{"compound": "HfTaTe6V", "space_group": "P3m1, trigonal", "method": "LDA", "remark": "doubtful: it includes the strain energy of another functional's geometry", "energy of formation [eV per atom]": -0.46}
{"compound": "2H-copper indium oxide", "method": "HSE06", "computed band gap [eV]": 1.70}
{"compound": "Ag2CoSn", "space_group": "Pm, monoclinic", "method": "PBE", "mean distance from the Co site to its first shell of neighbours [Å]": 2.825}
{"compound": "cubic potassium aluminate", "method": "LDA", "mean electronic relative permittivity": 2.672}
{"compound": "WC-type niobium mononitride", "space_group": "P-6m2, hexagonal", "system": "ε_[0001] = +1%, uniaxial", "method": "PBE", "density of states within about 0.2 eV of the Fermi level [states/eV per atom]": 0.106, "energy relative to the unstrained cell [meV/atom]": 2.293, "uniaxial stress, positive in tension [GPa]": 6.809}
{"compound": "TiNbCu3", "space_group": "I4mm", "system": "+2.25% shear strain between [110] and [001]", "method": "PBEsol", "mean distance to the nearest neighbour [Å]": 2.530, "shortest distance from Cu to its first shell of neighbours [Å]": 2.471, "longest distance from Cu to its first shell of neighbours [Å]": 3.233}
{"compound": "BaSb2Te4", "system": "sheet", "method": "PBE", "computed smallest direct gap [eV]": 1.214}
{"compound": "Hg4Ga4SSe7", "space_group": "P3m1", "method": "PBE+D3(BJ)", "energy of formation [eV per atom]": -0.16}
{"compound": "LaPd2Si3", "space_group": "P6/mmm, hexagonal", "method": "PET-OMat-S (machine-learned potential)", "volume [Å³ per atom]": 17.5}
{"compound": "CN2TaW2", "space_group": "P3m1, trigonal", "method": "MACE-MPA-0 (machine-learned potential)", "elastic constant C44 [GPa]": 82.04, "Poisson's ratio (Hill average)": 0.337, "longitudinal speed of sound in a polycrystal [km/s]": 5.475, "transverse speed of sound in a polycrystal [km/s]": 2.712, "elastic Debye temperature [K]": 415.0}
{"compound": "TiS2", "space_group": "P-3m1", "method": "PBE+D3(BJ)", "density [g/cm³]": 3.457, "mean distance to the nearest neighbour [Å]": 2.410, "lattice constant a [Å]": 3.360, "lattice constant c [Å]": 5.501, "mean distance from the S site to its 3 nearest neighbours [Å]": 2.410, "expt.": "density = 3.27 g/cm³ (C6), a = 3.408, c = 5.701 Å (CdI2 type)"}
{"compound": "AgGdPt2Zn2", "space_group": "Imm2, orthorhombic", "system": "biaxially strained by +2.4% in the (001) plane", "method": "PBE", "lattice constant a [Å]": 5.387, "lattice constant b [Å]": 5.699, "lattice constant c [Å]": 7.062, "density [g/cm³]": 12.04, "mean distance to the nearest neighbour [Å]": 2.705, "shortest distance from Zn to its first shell of neighbours [Å]": 2.611}
{"compound": "Be2CGe", "space_group": "P6_3/mmc, hexagonal", "method": "PET-OMat-S (machine-learned potential)", "remark": "doubtful: it relaxed to a cell whose proportions differ from the given one's by over 8%; without LO-TO splitting", "top optical phonon [cm⁻¹]": 866}
{"compound": "w-aluminum nitride", "method": "LDA", "hole mass (harmonic mean over directions) [m_e]": 0.660}
{"compound": "Pb2TiRuO6", "space_group": "Pmm2", "method": "SevenNet-0 (machine-learned potential)", "remark": "without LO-TO splitting", "top optical phonon [cm⁻¹]": 575}
{"compound": "AlC2GeHf4", "space_group": "P-6m2, hexagonal", "method": "LDA", "energy of formation [eV per atom]": -0.83}
{"compound": "face-centered cubic molybdenum", "method": "LDA", "density [g/cm³]": 10.40, "mean distance to the nearest neighbour [Å]": 2.787, "lattice constant a [Å]": 3.942, "mean distance from the Mo site to its 12 nearest neighbours [Å]": 2.787, "expt.": "Mo (bc cubic, Im-3m): density = 10.2 g/cm³ (293 K)"}
{"compound": "Br2Cu2Se", "space_group": "Pmmm, orthorhombic", "system": "pressure: 4 GPa", "method": "LDA", "remark": "doubtful: it relaxed to a cell whose proportions differ from the given one's by over 8%", "volume [Å³ per atom]": 20.9}
{"compound": "GeO", "space_group": "Cmce", "method": "LDA", "mean electron mass [electron masses]": 0.38}
{"compound": "HfTiO4 (hafnium titanate)", "space_group": "P2_12_12, orthorhombic", "system": "biaxially strained by -1% in the (001) plane", "method": "PET-OMat-S (machine-learned potential)", "volume [Å³ per atom]": 11.3}
{"compound": "GeO6Si2", "space_group": "C222, orthorhombic", "system": "ε_[001] = -1%, uniaxial", "method": "PBE0@PBE", "computed band gap [eV]": 7.00}
{"compound": "Ba2HfO6Zr", "space_group": "Fm-3m, cubic", "method": "vdW-DF-cx", "remark": "doubtful: it includes the strain energy of another functional's geometry", "energy relative to the P4/mmm structure [meV/atom]": -0.25}
{"compound": "CMoNNb", "space_group": "P3m1, trigonal", "method": "SevenNet-l3i5 (machine-learned potential)", "volume [Å³ per atom]": 11.1}
{"compound": "KNaGeAs2", "space_group": "Ima2", "method": "PBE", "energy of formation [eV per atom]": -0.33}